| Crystal | Symmetry | Case | Method | Remark | Result | experimental value |
|---|---|---|---|---|---|---|
| In2AlP2As | Imm2 | (100) surface, 8.3 Å film | HSE | - | calculated minimum direct band gap 2.217 eV | - |
| CdZrCSe(11-20) | P3m1 | slab thickness = 6.0 Å | LDA | - | calculated band-gap energy 1.2 eV | - |
| Al(001) | Fm-3m | slab thickness = 16.1 Å | GGA-PBE | doubtful: the k-mesh, or the interpolation on it, may be too coarse | electronic density of states near the Fermi level (within about 0.2 eV) 0.348 states/eV per atom | - |
| CrTaO4 | Cmmm | neutral Cr vacancy, under -3% of biaxial strain in the (001) plane ({001} on the underlying tetragonal axes), 24-atom cell, from the pure elements | GGA-PBE | - | ΔEf 4.7 eV | - |
| GeSb2Se4(10-11) | R-3m | slab thickness = 3.5 Å | LDA | - | surface formation energy 0.5 J/m^2 | - |
| Pb5Se4Te | C2/m | - | WC | doubtful: the gap is so narrow that the bands may be crossed or inverted | calculated band-gap energy 0.1 eV | - |
| Sn2GeC3Si4 | Cm | - | MACE-MPA-0 (machine-learned potential) | doubtful: it relaxed to a cell whose proportions differ from the given one's by over 8% | cell volume per atom 16 Å³/atom | - |
| NiCu6 | C2/m | - | r²SCAN | - | formation enthalpy 0.0 eV atom⁻¹ | - |
| Ru | - | (10-10)-oriented slab, around 12 angstroms thick, outermost ruthenium swapped out for cobalt | AM05 | - | electronic density of states near the Fermi level (within about 0.2 eV) 1.218 states/eV per atom; spin polarisation near the Fermi level -9.76 %; largest local magnetic moment (spin contribution) 1.625 μ_B | - |
| CrO2 | - | (100) film, about 9 Å thick, with Se for the outermost O | GGA-PBEsol | - | work function 5.4 eV | - |
| AgInFe4O8 | I-4m2 | neutral oxygen vacancy defect (next to 1 Ag and 3 Fe), 28 atoms/cell | WC | doubtful: the moment doesn't fit the electron count, so bands are partly filled on this k-mesh | total spin moment ms of the cell 2.486 μ_B; largest local magnetic moment (spin contribution) 3.733 μ_B | - |
| Li4Ta3NbO12 | R3 | - | MACE-MPA-0+D3(BJ) (machine-learned potential) | - | cell volume per atom 11 Å³/atom | - |
| CuZnSe2 | R3m | - | GGA-PBE | - | min. optical phonon freq. at Γ (imag. as negative) 53.39 cm⁻¹ | - |
| bcc Ta(110) | - | slab thickness = 18.6 Å | WC | doubtful: it includes the strain energy of another functional's geometry | surface formation energy 2.5 J/m^2 | Ta (bcc, Im-3m): mean surface energy = 2.8 J/m² |
| AgCu(11-20) | P3m1 | slab thickness = 8.2 Å | GGA-PBEsol | - | average distance from each atom to its closest neighbor 2.512 Å; z_max − z_min of the slab's atomic positions 7.071 Å; closest atom–atom distance 2.392 Å | - |
| InGaAl2P4 | R3m | - | GFN1-xTB (tight binding) | - | cell volume per atom 23 Å³/atom | - |